At the r2SCAN+rVV10 level, the reaction [C8H20NSi]* + HfCp(NMe2)3 → NMe2* + [C8H20NSi]Hf(C5H5)(NMe2)2* (HfCp(NMe2)3 = (cyclopentadienyl)tris(dimethylamido)hafnium) at a full inhibitor layer of butyl(dimethylamino)dimethylsilane (bound by SiMe2(nBu)(NMe2) → SiC8H20N* + ½ H2; 2.0 per nm²), less one molecule per cell, on W(110) (clean surface) (1.48 nm² cell) shows a q$_B$(reacting W, TS) from Bader charge analysis of 0.42 e and a q$_B$(reacting Hf, TS) from Bader charge analysis of 2.22 e.